Computed values

Sc2Ti2N3 in C2/m; DFT (r2SCAN); stiffness matrix element C44 152 GPa; stiffness matrix element C55 130 GPa; stiffness matrix element C66 141 GPa; stiffness matrix element C15 46.3 GPa; stiffness matrix element C25 -4.5 GPa; stiffness matrix element C35 6.6 GPa
Sr2Rh3PtSn4 in P-4m2; DFT (r2SCAN) (remark: elastically unstable); stiffness matrix element C11 131 GPa; stiffness matrix element C12 64.4 GPa; stiffness matrix element C13 93.3 GPa; stiffness matrix element C33 124 GPa; stiffness matrix element C44 13.4 GPa; stiffness matrix element C66 -1.3 GPa